Computed values

LAK on r2SCAN geometries gives an O atom (bonded to 1 In, 2 Ga and 1 Zn; 3.13 Å from the defect) at an O vacancy (charge +2; the missing O was bonded to 3 In; nearest metals In at 2.2 Å, In at 2.3 Å, In at 2.4 Å, Zn at 2.8 Å and Ga at 3.4 Å) in InGaZnO4 quenched into the amorphous state at 3 K ps⁻¹ (remark: such values missed their lab check; a learned potential made the glass; includes a lasting rearrangement of the glass) a ¹⁷O quadrupole coupling C_Q (eQV_zz/h) of -1.86 MHz.